Simulation summary

At the r2SCAN meta-GGA level, one oxygen atom captured by a single vacancy in tungsten [No. 223] (energetically preferred W site, 4 W in the coordination shell of O) (remark: rough, from a coarse k-mesh) shows a trace of the relaxation volume tensor of -2.9 Å^3.

According to DD-r2SCAN, a vacancy of O in wurtzite ZnO [P63mc] (in its lowest form at each charge) (remark: not checked against measurements) has a charge-state +2 relaxation volume, Fermi level pinned to the valence band edge of 14.0 Å^3, a relaxation volume of the defect with charge +2, electron chemical potential at the CBM of 19.0 Å^3, a dE_f/dε_∥ ((001) biaxial strain, tension positive, charge state +2, E$_{F}$ = E$_{VBM}$) of -180 meV/% and a first derivative of the defect formation energy with respect to tensile strain, [100] uniaxial stress, q = +2, Fermi level pinned at the top of the valence band of -49 meV/%.